Computed values

crystal & case & theory & remark & orientationally averaged static electronic polarizability [Å^3] \\
\hline
gaseous P(CF3)3 & name: tris(trifluoromethyl)phosphine & ωB97M-V without VV10//ωB97X-D3(BJ) & not checked against measurements & 10.6 \\
gaseous Pt(C2H4)(CO)3 & name: tricarbonyl(ethylene)platinum & ωB97M-V without VV10//ωB97X-D3(BJ) & not checked against measurements & 16.0 \\
gaseous ZnMe(nPr) & name: methyl(propyl)zinc & ωB97M-V without VV10//ωB97X-D3(BJ) & not checked against measurements & 11.6 \\
gaseous InH2(NiPr2) & name: (diisopropylamido)dihydridoindium & ωB97M-V without VV10//ωB97X-D3(BJ) & not checked against measurements & 18.3 \\
gaseous SiH3(NMe2) & name: (dimethylamino)silane & ωB97M-V without VV10//ωB97X-D3(BJ) & not checked against measurements & 9.46 \\
gaseous Al(OMe) & name: methoxoaluminium & ωB97M-V without VV10//ωB97X-D3(BJ) & not checked against measurements & 8.58 \\
gaseous Hf(tBu)Cl3 & name: (tert-butyl)trichlorohafnium & ωB97M-V without VV10//ωB97X-D3(BJ) & not checked against measurements & 19.5 \\
gaseous AlCl(OH2) & name: aquachloroaluminium & ωB97M-V without VV10//ωB97X-D3(BJ) & not checked against measurements & 9.77 \\
gaseous TaHCl4 & name: tetrachlorohydridotantalum & ωB97M-V without VV10//ωB97X-D3(BJ) & not checked against measurements & 15.1 \\
gaseous MnH(CO)2 & name: dicarbonylhydridomanganese & ωB97M-V without VV10//ωB97X-D3(BJ) & not checked against measurements; a ground state's spin is unsure & 11.9 \\
gaseous In(SiH3)3 & name: tris(silyl)indium & ωB97M-V without VV10//ωB97X-D3(BJ) & not checked against measurements & 21.1 \\
gaseous Ga(vinyl)3 & name: trivinylgallium & ωB97M-V without VV10//ωB97X-D3(BJ) & not checked against measurements & 15.5 \\
gaseous WCl5(NH2) & name: amidopentachlorotungsten & ωB97M-V without VV10//ωB97X-D3(BJ) & not checked against measurements & 20.4 \\
gaseous BMe2(O2CH) & name: (formato)dimethylborane & ωB97M-V without VV10//ωB97X-D3(BJ) & not checked against measurements & 8.48 \\
gaseous BCl3(NH3) & name: amminetrichloroboron & ωB97M-V without VV10//ωB97X-D3(BJ) & not checked against measurements & 10.2 \\
gaseous Al(allyl)3 & name: tris(allyl)aluminium & ωB97M-V without VV10//ωB97X-D3(BJ) & not checked against measurements & 20.8 \\